First-principles data

Crystal  Symmetry  Functional  me* [m_e]
Pa(HPO3)2  P-3m1  r2SCAN+rVV10  5.40
Ba3RuO6  C2/m  HSE06  3.80
Rb3Tl2I5  C2/m  r2SCAN+rVV10  0.70
Na3Ac3US8  R-3m  r2SCAN+rVV10  3.10
monoclinic lithium aluminum hexafluoride  -  r2SCAN  0.70
K2In2B2P4O16(OH)2  P-1  r2SCAN  0.62
Ca2AlO3Cl  P4/nmm  r2SCAN+rVV10  0.80
SrCeP2  R-3m  r2SCAN+rVV10  26.00
K3Tl2InO6  C2/m  r2SCAN  0.34
NaCeSe2  R-3m  r2SCAN+rVV10  7.70
copper tantalum sulfide  Pmn21  r2SCAN  1.90
ordered CaI0.5Cl1.5  C2/m  r2SCAN+rVV10  1.10